Calculated properties

When the (100) surface of ReSeS in P-1 is calculated with r2SCAN+rVV10, the surface formation energy is 0.2 J/m².
When a Li<sub>2</sub>Cu<sub>5</sub>AsCl(001) slab in P4/nmm is calculated with r²SCAN, the surface formation energy is 0.2 J/m².
We ran r²SCAN on the (101) surface of Fe5PdSb4 in Cm and found that its surface formation energy is 0.4 J/m².
We ran r2SCAN+rVV10 on a ZnSn<sub>2</sub>Sb<sub>2</sub>(103) slab in I4<sub>1</sub>/amd and found that its surface formation energy is 0.6 J/m².